Calculated properties

1. Ti2SiO6 [C222]: HSE06 calculated lowest direct bandgap 5.265 eV
2. Sn2OF2 [C2/m]: GW (G0W0@PBE) calculated lowest direct bandgap 3.741 eV
3. Ga2BAl3N6 [P31m]: HSE06@PBE calculated lowest direct bandgap 4.772 eV
4. GaS, sheet: HSE06@PBE calculated lowest direct bandgap 3.685 eV